Computed values

SnCdO<sub>2</sub> (space group #8)
functional: rev-vdW-DF2
density: 6.755 g/cm³
mean distance to the nearest neighbour: 2.188 Å
lattice constant a: 5.271 Å
lattice constant b: 4.755 Å
lattice constant c: 10.35 Å
β of the conventional cell: 94.50 °